When the 99Ru Mössbauer effect in RuFeTa6 (space group #139) is calculated with DFT-r2SCAN, the Ru isomer shift relative to Ru metal is 0.17 mm/s, the quadrupolar coupling constant at the Ru nucleus is -0.57 mm/s, the principal component of the electric field gradient at the ruthenium site is -7.33 ×10²¹ V/m² and the asymmetry parameter of the electric field gradient at Ru is 0.00.

We ran DFT-r2SCAN on the 99Ru Mössbauer effect in RuSr2Na3O6 (space group #12) and found that its Ru isomer shift relative to Ru metal is -0.03 mm/s, its quadrupolar coupling constant at the Ru nucleus is -0.11 mm/s, its principal component of the electric field gradient at the ruthenium site is -1.44 ×10²¹ V/m² and its asymmetry parameter of the electric field gradient at Ru is 0.65.